Calculated properties

Calculations on the Cl adatom on the (110) surface of nickel monoaluminide in No. 221 (vicinal (5 4 -1), unreconstructed, [1-11] step direction, terrace width 10.5 Å, Cl in the middle of the terrace (1 Ni + 2 Al of the terrace), 9.9 Å of step per Cl) with PBEsol yield a Δz above the unrelaxed top layer of the terrace of 1.92 Å and a minimum Cl-Ni distance of 2.36 Å.
Calculations on wurtzite GaN with Ca on 4.17% of the cation sites and Ge on 4.17% of the cation sites (stress-free, one quasi-random Ga44Ca2Ge2N48 cell, single domain) with LDA (remark: not checked against measurements) yield an e33 of 0.84 C/m², an e31 of -0.46 C/m², an e15 of -0.34 C/m² and an effective piezoelectric stress coefficient e31,f of a clamped film of -0.69 C/m².
With HSE06, we obtain for Mg on B's site next to interstitial H in BN in F-43m (in its lowest form at each charge) (remark: not checked against measurements) a lowest eigenvalue of the elastic dipole tensor in charge state +1, with the Fermi level at the VBM (positive for lattice expansion) of 28.7 eV, a second-largest principal value of the elastic dipole tensor Pij at q = +1 with the Fermi level at the valence band edge (positive sign for expansion) of 29.2 eV and a P_max(q = +1, EF = E_VBM), largest eigenvalue of the elastic dipole tensor (positive = expansion) of 34.3 eV.
With harmonic transition-state theory on rev-vdW-DF2, we obtain for the reaction RhF6* → RhF5* + F* on Si-terminated MnP-type RhSi(011) (axes b < a < c) precovered with 12.6 H per nm² (1.58 nm² cell) (remark: this method missed its lab check on clean surfaces' barriers; any barrier to entering the layer is left out; may be too fast, as any rise to the separated fragments isn't counted) a log10 of the reactive uptake coefficient at 300 °C, excluding site blocking by the layer of 0.0.
With transition-state theory on HSE06-D3(BJ)//r2SCAN+rVV10 with a CCSD(T) cluster correction, we obtain for the reaction O-SiH(OH)2* + H2O → O-Si(OH)3* + H2 (co-reactant's ligand exchange; following O-H* + SiH(NMe2)3 → O-SiH(NMe2)2* + HNMe2 and then O-SiH(NMe2)2* + H2O → O-SiH(NMe2)(OH)* + HNMe2 and then O-SiH(NMe2)(OH)* + H2O → O-SiH(OH)2* + HNMe2; the grafted Si is bonded to one O of the surface) on α-cristobalite SiO2(101) with 4.9 single silanols per nm² (1.63 nm² cell) (remark: r2SCAN+rVV10 missed its lab check on barriers; a higher saddle may lie on the way) a base-10 logarithm of the forward reaction rate (s⁻¹ per vacant site) for the gaseous reactant at 1 Torr and 100 °C of -15.5, a base-10 logarithm of the forward reaction rate (s⁻¹ per vacant site) for the gaseous reactant at 1 Torr and 200 °C of -11.8, a base-10 logarithm of the forward reaction rate (s⁻¹ per vacant site) for the gaseous reactant at 1 Torr and 300 °C of -9.4, a base-10 logarithm of the forward reaction rate (s⁻¹ per vacant site) for the gaseous reactant at 1 Torr and 400 °C of -7.7, a log_10 k(100 °C) for barrier crossing by the adsorbed reactant (k in s⁻¹) of -13.7 and a log_10 k(200 °C) for barrier crossing by the adsorbed reactant (k in s⁻¹) of -8.2.
With HSE06 ΔSCF on r2SCAN+rVV10 geometries, we obtain for a C atom (bonded to O and 2 Co, and to N of the surface) of intact adsorbed dicobalt hexacarbonyl tert-butylacetylene on bare (0001) β-Si3N4 (areal coverage of 0.67 per square nanometer) (remark: its lab check passed, but had no case like this; the surface is metastable, as it has a lower form; partly dissociated, with a bond stretched by over 18%; at best metastable, as a reacted form is lower; a bond of the surface opens; less sure, as electrons probably drifted into a level that the hole pulls down) a C 1s BE (vs. E_vac of the adsorbate-free surface, one-point calibration to experiment) of 292.20 eV.
With ωB97M-V//r2SCAN+rVV10, we obtain for the ligand transfer O* + SiF4 → O-SiF3* + F*, which hands F to a top Zr atom (originally bonded to 6 O) on bare monoclinic ZrO2(-111) (1.33 nm² cell) (remark: not checked against measurements; a higher saddle may lie on the way; the saddle covers only a later part of the step; the saddle covers only part of the step) an energy barrier for the back reaction of 0.24 eV.
Calculations on F on O's site next to Nb on Hf's site in monoclinic HfO2 in P21/c (charge +1, spin 1/2, on the O site with 3 Hf at a mean 2.08 Å, about C1 symmetry, nucleus: Nb with 6 O at 1.99 to 2.21 Å and 1 F at 2.22 Å, part of the defect and with the most spin) with DD-PBE0 on HSE06 geometries (remark: transition-metal guests' couplings missed their lab check; the orbital term is left out, and may be large) yield a dipolar ⁹³Nb hyperfine coupling T (A∥ = A_iso + 2T) of -109 MHz.
Calculations on the band of the antisymmetric Si-C stretch of CH3 bonded to Si (mixed with the Al-O stretch of OH bonded to two Al; rock of CH3 bonded to Si; 2 modes per cell) at the reacting site after the step O-H* + SiMe3(NMe2) → O-SiMe3* + HNMe2 on hydroxyl-terminated α-Al2O3(0001) (15.3 μ-OH/nm²) (1.4 nm² supercell) with PBEsol (remark: not checked against measurements; the product may have lower forms; rough, from few k-points) yield an IR band intensity per simulation cell (sum over both field directions parallel to the surface) of 5.6 km/mol.
With PBEsol on r2SCAN+rVV10 geometries, we obtain for an orthorhombic (Pca2_1) Hf0.5Zr0.5O2(001) ferroelectric capacitor with Mo(110) electrodes at zero bias (t = 8 cation layers, cation-ordered, Mo (bcc) strained to lattice-match the film, abrupt monodomain model, P = 0 for cubic fluorite, upper interface with Sc on every outermost cation site and 1/2 V_O per site, P up (toward the upper interface)) (remark: not checked against measurements; the film became distorted at an interface) a change in electron barrier height at the top interface relative to the stoichiometric interface of -0.61 eV.
Calculations on the reaction Cl(g) → Cl(surface) on Cl adsorbed on clean Si(111)-2×2 (adatom and rest-atom structure), 15.6 atoms/nm² (surface unit cell of 1.53 nm²) with HSE06//r2SCAN+rVV10 (remark: r2SCAN+rVV10 missed its lab check on metals; a rebuilt layer, which a real surface needn't reach) yield a mean differential reaction energy over the range from zero to this coverage of -3.15 eV.
Calculations on SiH3(NiPr2) on the 2×1 Ge(100) surface, each dimer half OH- and half H-terminated, with the OH ends all on one side of the row (coverage 0.78 per nm², reacted: split into SiC6H17NO (with OH from the surface, unbound) and H (on Ge), 1 Si-H bond opened) with RPBE-D3//r2SCAN+rVV10 (remark: not checked against measurements; other products may be lower) yield an E_ads for reactive adsorption from the gas phase (negative if exothermic) of -1.35 eV.
Calculations on TiCpCl3 adsorbed on Si-terminated C54-TiSi2(111) precovered with 8.8 Si per nm² (1.82 nm² surface supercell) with rev-vdW-DF2 (remark: the search may have missed a lower arrangement of the layer) yield a sum of net atomic Bader charges over the adsorbate of -0.10 e, an adsorption-induced work function shift Δφ of -0.10 eV and an upper end of the adsorbate's harmonic vibrational spectrum of 3160 cm^-1.
Calculations on an O atom (bonded to 3 In and 1 Zn; 2.99 Å from the defect) at interstitial H (charge -1; as H on metal; nearest metals In at 1.8 Å, Zn at 1.9 Å, Ga at 2.7 Å, Zn at 2.8 Å and In at 3.6 Å) in amorphous mixed oxide of indium, gallium and zinc in the atomic proportions 2:1:2 with r²SCAN (remark: such values missed their lab check; a learned potential made the glass; usually not the lowest form at this charge; includes a lasting rearrangement of the glass) yield a ¹⁷O quadrupole coupling constant (C_Q) of 4.40 MHz and an asymmetry parameter η of the electric field gradient tensor of 0.27.
Calculations on the reaction Si3H8* → SiH3SiH2* + SiH3* on Ru/Si-terminated CsCl-type RuSi(110) precovered with 2.1 tmm per nm² (0.97 nm² cell, tmm: trimethylenemethane) with rev-vdW-DF2 (remark: the barrier may be far too high, as the path may not begin at the reactant's lowest pose; the layer rearranges into a higher form than its reference, and a lower one may exist) yield a dTS(Si–Si) of the breaking bond of 3.62 Å, a modulus of the imaginary harmonic frequency of the transition structure on a rigid slab of 115 cm^-1, a net QTAIM charge on the adsorbate in the transition state of 0.02 e and a ZPE(TS) − ZPE(reactant state) of -0.08 eV.
Calculations on inward N diffusion at stepped Rh(211) (most weakly bound atom of a 5.6 atoms/nm² N adlayer (4 per cell), the rest remaining adsorbed, from its most stable subsurface site within 2.15 Å of the surface to its most stable site at a depth of 2.15–4.3 Å) with RPBE on rescaled rev-vdW-DF2 geometries (remark: not checked against measurements; not the effective barrier, as the route passes a lower minimum that would trap the atom) yield an energy of the saddle point relative to the starting site, without zero-point energy of 1.86 eV.